AuZn3 (space group Pmmn, #59) by r2SCAN meta-GGA → wavelength of the dip in R(λ) 740 nm, reflectance at the dip 61 %
ScNiPdSi3 (space group I4/mmm) by r2SCAN meta-GGA → wavelength of the dip in R(λ) 470 nm, reflectance at the dip 45 %